Calculated properties

compound & symmetry & case & method & remark & result \\
\hline
monoclinic Ge₇SiZr₄ & #8 & - & r²SCAN & - & density of states N(E) averaged over approximately EF ± 0.4 eV 0.292 states/eV per atom; Voigt–Reuss–Hill shear modulus 81.60 GPa; Young's modulus (Voigt–Reuss–Hill average) 198.9 GPa; ΔE_mix vs. Cmcm ZrSi₂ and Cmcm ZrGe₂ 5.839 meV atom⁻¹; Hill-averaged Poisson ratio 0.219; longitudinal acoustic velocity (polycrystalline average) 5.729 km/s \\
Pd2Al & Pnma & Mo substituting for Pd (site 2 of 2), 6.25% Mo & MS-B86bl & - & density of states N(E) averaged over approximately EF ± 0.4 eV 0.429 states/eV per atom \\
tetragonal Mo₄Ti₇VZr₄ & #107 & closely spaced impurity pair & r²SCAN & - & lattice parameter along the a axis 9.110 Å; length of lattice vector c 13.74 Å; shortest V···V pair distance d_min 2.799 Å \\
hexagonal CoGeMn & - & point defect Au_Mn, site fraction 1/12 & r²SCAN & - & lattice parameter along the a axis 4.079 Å; length of lattice vector c 5.351 Å; average bond length at the dopant site (14 nearest neighbors) 2.734 Å; per-atom volume change ΔV/V0 1.031 % \\
orthorhombic magnesium aluminum oxide (MgAl₂O₄) & #63 & point defect Mn_Mg, site fraction 1/6 & HSE06 & - & lattice parameter along the a axis 2.781 Å; b 9.181 Å; length of lattice vector c 9.385 Å; average bond length at the dopant site (6 nearest neighbors) 2.179 Å; per-atom volume change ΔV/V0 0.843 % \\
SnGeTe2 & C2 & neutral Sn vacancy (site 3 of 3), 36-atom cell, from the pure elements & HSE06 & doubtful: it includes the strain energy of another functional's geometry & formation enthalpy 1.02 eV \\
cubic Hf₄Mn₃Ru₅Ta₄ & #215 & - & PBEsol & - & enthalpy of formation -0.44 eV/atom \\
rhombohedral Ga₄LaNiRu₂ & #166 & - & HSE06 & doubtful: it includes the strain energy of another functional's geometry & enthalpy of formation -0.52 eV/atom \\
cubic AlCoIrMg & #216 & - & HSE06 & - & density of states N(E) averaged over approximately EF ± 0.2 eV 0.251 states/eV per atom; average Fermi velocity 9.461 10⁵ m/s \\
monoclinic Ge₃SbTe₅Tl & #8 & point defect I_Te (site 3 of 5), site fraction 1/15 & SevenNet-l3i5 (machine-learned potential) & - & substitutional energy -0.25 eV \\
B11 AuTi & - & - & HSE06 & - & density of states N(E) averaged over approximately EF ± 0.4 eV 0.382 states/eV per atom \\
monoclinic Cl₁₁FI₂Rb₂ & #8 & far configuration & PBE0 & doubtful: the cells may differ in a second way, such as a distortion that only some of them made, so their differences needn't come from the stated change & calculated largest spacing between adjacent energy levels near the Fermi level 3.565 eV; calculated energy gap between occupied and unoccupied states 3.565 eV \\
orthorhombic NbSnTi₂ & #40 & - & PBEsol & - & lowest q = 0 optical phonon frequency ν_opt (minus sign if imaginary) 85.73 cm^-1 \\
tetragonal Cd₇Se₅Te₂ & #119 & neutral point defect V_Cd (site 4 of 4), 28-site supercell, all Δμ = 0 relative to the elemental phases & r²SCAN & - & formation enthalpy 2.63 eV \\
orthorhombic SnTe₄Zr & #74 & (110)-oriented surface, t_film = 11.2 Å & HSEsol & - & calculated VBM–CBM gap 0.46 eV \\
tetragonal RhTa₂Zr₂ & #139 & (101)-oriented surface, t_film = 9.7 Å & PBEsol & - & WF 3.25 eV \\